Compound & Space group & System & Method & Electron affinity [eV] \\
\hline
chalcopyrite AgInSe2 & I-42d & (110) surface, 6.4 Å film & WC & 4.3 \\